Simulation summary

ZrSi5N8 (Pm) by GFN1-xTB (tight binding) -> directionally averaged hole effective mass (harmonic mean) 2.101 m0, G$_{H}$ 52.44 GPa, Young's modulus (Voigt–Reuss–Hill average) 141.2 GPa, Poisson's ratio (Voigt–Reuss–Hill average) 0.346, longitudinal wave speed c$_{L}$ in a polycrystal 8.111 km s⁻¹
27R-CSi, +2% equibiaxial strain in (0001) by GFN1-xTB (tight binding) -> electron effective mass 0.60 m0; vs observed: unstrained CSi (α, P63mc): electron mass 0.6 m_e (averaged effective mass)
Al$_{2}$AsGa$_{2}$N$_{3}$ (Pm, No. 6), -2% uniaxial strain parallel to [100] by PET-OMAD-S (machine-learned potential) -> cell volume per atom 13.2 Å³ per atom
ordered CdS$_{0.75}$Se$_{0.25}$ (R3m, No. 160) by PBE -> directionally averaged hole effective mass (harmonic mean) 0.285 m0
FeMnNi$_{6}$ (P4/mmm, No. 123), +1.2% equibiaxial strain in (110) by PBE -> density of states within about 0.2 eV of the Fermi energy 0.718 states/eV per atom, spin polarization near the Fermi level -42.18 %, maximum local spin moment 3.315 μ_B, E$_{strain}$ 3.451 meV atom⁻¹, average in-plane stress (tensile positive) 4.537 GPa
Fe$_{9}$GePt$_{2}$ (Cmmm, No. 65), -0.5% uniaxial strain parallel to [100] by PBE -> density of states within about 0.4 eV of the Fermi energy 0.969 states/eV per atom, spin polarization near the Fermi level -39.45 %, maximum local spin moment 2.648 μ_B, E$_{strain}$ 0.166 meV atom⁻¹, tension-positive uniaxial stress -0.851 GPa
GeN$_{8}$Si$_{4}$Zr (R3m, No. 160) by HSE06@PBE -> theoretical band-gap energy 2.63 eV
β-Zr by MEAM (force field) -> ΔE vs. HCP 18.93 meV atom⁻¹